Simulation summary

Al(OEt)3 adsorbed on α-cristobalite SiO2(101) with 4.9 single silanols per nm², not dissociated, surface concentration 0.61E14 cm-2 by HSE06-D3//r2SCAN+rVV10 (remark: the same calculation in r2SCAN+rVV10 missed its lab check; counts from the monomer, though the vapour can be largely dimers) -> adsorption energy (negative if bound) -2.14 eV